DFT results

With r2SCAN+rVV10, we obtain for C₁₄H₂₀Cl₂N₄O₄ [P1̄, No. 2] a conduction-band effective mass of 10.00 m₀.